* La₂MnCuAs₂O₂ [P-4m2]: r2SCAN formation enthalpy -2.07 eV atom⁻¹
* Fe₂InBr₆Cl₂ [P1]: r²SCAN+U+rVV10 formation enthalpy -0.80 eV atom⁻¹
* PtP₂Br₈ [C2/m]: r²SCAN+rVV10 formation enthalpy -0.42 eV atom⁻¹
* YZrRh₂ [P4/mmm]: r2SCAN formation enthalpy -0.81 eV atom⁻¹